DFT results

## clean W(110), reaction Hf(OtBu)4 → Hf(OtBu)3* + OtBu* (Hf(OtBu)4 = tetrakis(tert-butoxo)hafnium) at a full inhibitor layer of pyridine (bound by pyridine → C5H4N* + ½ H2; 4.7 per nm²), less one molecule per cell,, 1.48 nm² cell, gas at 10 Pa
transition-state theory on r²SCAN+rVV10 results
remark: not checked against measurements; from a constrained structure, not a true saddle; the inhibitors move aside, over an unknown barrier; with estimated vibrations
log10 of the prefactor of the reaction from the adsorbed state in s⁻¹ at 250 °C: 9.8
lg(k/s⁻¹) for the reaction starting from the adsorbed state, 250 °C: -21.4

## amorphous SiO$_2$ film surface with an areal OH density of 4.1/nm², reaction O-[C3H9Si]* + HfI4 → O-HfI3* + [C3H9Si]I at a full inhibitor layer of (dimethylamino)trimethylsilane (bound by SiMe3(NMe2) + H* → SiC3H9* + C2H7N; 2.8 per nm²), 1.45 nm² cell, gas at 10 Pa
transition-state theory on r²SCAN+rVV10 results
remark: not checked against measurements; one patch of a glass that a learned potential made; the slab has a lower form; with estimated vibrations
log10 of the prefactor of the reaction from the adsorbed state in s⁻¹ at 250 °C: 13.0
lg(k/s⁻¹) for the reaction starting from the adsorbed state, 250 °C: -5.7

## clean Ru(0001), reaction HCOOH → CHO2* + H* (by C-H scission), 1.01 nm² cell, gas at 10 Pa
transition-state theory on r²SCAN+rVV10 results
remark: this method missed its lab check on sticking probabilities; a lower path may exist; the saddle may be that of another motion
log10 of the prefactor of the reaction from the adsorbed state in s⁻¹ at 250 °C: 11.5
lg(k/s⁻¹) for the reaction starting from the adsorbed state, 250 °C: 9.2